Simulation summary

C14H8S2 (space group P21/c, no. 14), under 4 GPa by MGGAC → electron effective mass 1.52 m0
ordered K0.5Rb2.5AgBr2 (space group C2/m, no. 12) by r2SCAN+SOC → electron effective mass 0.69 m0
C6Cl4O2 (space group P21/c), at 1.5 GPa by LDA (remark: doubtful) → electron effective mass 3.04 m0
Cs2I6LiY (space group Fm-3m, no. 225), -1% strain applied along the [110] axis by PBEsol → electron effective mass 0.81 m0
C2H3AgClN (space group P21/m, no. 11), under 1.5 GPa by r2SCAN+D3(BJ) → electron effective mass 1.71 m0
KYS2 (space group R-3m) by HSE06 → electron effective mass 0.55 m0
P4SO6 (space group P21/c), at 2 GPa by PBEsol+D3(BJ) → electron effective mass 1.25 m0
CCdN2 (space group P21/c, no. 14), in the unit cell of HgCN2 by LDA → electron effective mass 0.89 m0
Br2KTl (space group R-3m, no. 166) by PBEsol → electron effective mass 0.41 m0
ScPO4 (space group P6222), on the lattice of AlPO4 by PBEsol → electron effective mass 0.64 m0
ClNa (space group R3m, no. 160), in the unit cell of AgCl by r2SCAN → electron effective mass 0.47 m0
CaGeO6Se (space group P312, no. 149) by PBEsol → electron effective mass 0.56 m0
CCuN (space group P6mm, no. 183) by HSE06+D3 (remark: doubtful: two programs disagree under rev-vdW-DF2) → electron effective mass 0.44 m0
C6H23N3NiO7Te (space group P-1, no. 2) by r2SCAN+rVV10 → electron effective mass 2.46 m0
B1 AlN, -1% strain applied along the [110] axis by HSE06 → electron effective mass 0.38 m0
calcite-type FeBO3 (space group R-3c), +2% uniaxial strain along [0001], other dimensions held by r2SCAN (remark: doubtful) → electron effective mass 3.77 m0
BaSrTl2I6 (space group R3), +4.5% uniaxial strain along [0001] by PBEsol → electron effective mass 0.88 m0
CdMg2S2Se (space group R3m, no. 160) by r2SCAN → electron effective mass 0.21 m0
C12H12CrO6 (space group R3, no. 146) by r2SCAN+rVV10 (remark: doubtful: the result may have an error that comes from the set-up or the analysis) → electron effective mass 5.68 m0
ordered Zr0.5Ti0.5O2 (space group P-421m, no. 113), +2% strain applied along the [001] axis by LDA (remark: doubtful) → electron effective mass 1.17 m0
AcLaSeTe3Tl2 (space group P1, no. 1) by r2SCAN → electron effective mass 0.78 m0
CsNa2Bi (space group Fm-3m) by PBEsol+D3 (remark: doubtful: the gap is so narrow that the bands may be inverted) → electron effective mass 0.03 m0
GaO3Si (space group P-31m, no. 162), [1-100]–[0001] shear strain: +1.5% by HLE17 → electron effective mass 0.42 m0
ordered GeSe0.5Te0.5, sheet, uniaxial strain of -1.5% parallel to the shortest primitive vector by PBEsol → electron effective mass 0.12 m0